Calculated properties

cesium rubidium iron fluoride (Cs₂RbFeF₆) [Fm3̄m, no. 225], neutral vacancy on the fluorine sublattice, 30-atom simulation cell | DFT-r2SCAN (remark: doubtful: the run may have ended in a false, metastable or unconverged electronic or spin state) | calculated largest energy gap near the Fermi level 2.555 eV | calculated HOMO-LUMO energy gap ΔEHL 0.000 eV
magnesium cadmium zinc telluride (MgCd₄Zn₂Te₇) [Imm2, no. 44], neutral magnesium on the zinc site (site 1 of 2), pure-element reservoirs, 28-atom supercell | DFT-PBEsol | defect formation energy -0.87 eV
Hf₂CrIn intermetallic [P4/mmm, no. 123], (110) face, t_film = 11.5 Å | DFT-r2SCAN (remark: doubtful: the cells may be in different spin or electronic states, so their differences needn't come from the stated change) | specific surface energy 1.58 J/m^2
Co2Ga3 [P-3m1] | MACE-MPA-0 (machine-learned potential) | bulk modulus B 123 GPa
TiV₅ intermetallic [Cmmm, no. 65], (100) face, t_film = 8.6 Å | MACE-MPA-0 (machine-learned potential) | specific surface energy 2.21 J/m^2
Ba3Sr3Sn2O2 [R-3m] | MACE-MPA-0 (machine-learned potential) | Voigt–Reuss–Hill shear modulus 30.92 GPa | Young's modulus (Voigt–Reuss–Hill average) 75.49 GPa | elastic stiffness constant C11 86.21 GPa | elastic stiffness constant C12 23.87 GPa | elastic stiffness constant C13 23.54 GPa | elastic stiffness constant C33 91.31 GPa
Pb₅CdSe₃Te₃ [P3m1, no. 156], sulfur substituting for tellurium (site 3 of 3), 1/12 substitution | DFT-r2SCAN | cell parameter a 4.418 angstrom | unit cell dimension c 21.65 angstrom | mean dopant–neighbour distance over the 6 closest atoms 3.066 angstrom | per-atom volume change ΔV/V0 -1.079 %
Pd₂Au₂Cu intermetallic [C2/m, no. 12], (110) face, t_film = 3.5 Å | DFT-PBEsol | work function φ 4.61 eV
ordered Mg₀.₅Zn₀.₅FePd₆ [I4/mmm, no. 139] | TM (remark: doubtful: it includes the strain energy of another functional's geometry) | ΔHf -0.23 eV atom⁻¹
HfZrSn2S8 [C2/m] | DFT-r2SCAN | calculated largest energy gap near the Fermi level 0.714 eV | calculated HOMO-LUMO energy gap ΔEHL 0.714 eV
Mg3IrAu2 [P4/mmm], (110) surface, 4.4 Å film | optB86b-vdW | calculated E_gap 0.00 eV
Pd₃Ag₂Sn intermetallic [Cmmm, no. 65], (010) face, t_film = 12.3 Å | vdW-DF (remark: doubtful: it includes the strain energy of another functional's geometry) | specific surface energy 1.00 J/m^2